- zinc-blende-type ZnO alloyed with Mg at a cation fraction of 25%, fully relaxed, single Zn$_{36}$Mg$_{12}$O$_{48}$ SQS: r²SCAN (remark: not checked against measurements) lattice constant a 4.553 Å
- wurtzite AlN alloyed with Zn at 2.08% of the metal sites and O at 2.08% of the non-metal sites, fully relaxed, single Al$_{47}$ZnN$_{47}$O SQS: HSE (remark: not checked against measurements) lattice constant a 3.107 Å, lattice constant c 4.973 Å